Calculated properties

compound & system & functional & remark & adsorption energy before reaction (negative if bound) [eV] & reaction energy (from the separated reactants to the separated products) [eV] & reaction energy (from the separated reactants to the separated products, at the best site found) [eV] & reaction energy (from the separated reactants to the adsorbed products, before desorption) [eV] & desorption energy of the gaseous product [eV] \\
\hline
(101) surface of α-cristobalite SiO$_{2}$ with 4.9 Q³ silanols per nm² & reaction O-B(OiPr)2* + H2O → O-B(OH)(OiPr)* + iPrOH (co-reactant's ligand exchange; following O-H* + B(OiPr)3 → O-B(OiPr)2* + iPrOH; the grafted B is bonded to one O of the surface), 1.63 nm² cell & r2SCAN+rVV10 & not checked against measurements & -0.67 & 0.54 & 0.13 & -0.42 & 0.96 \\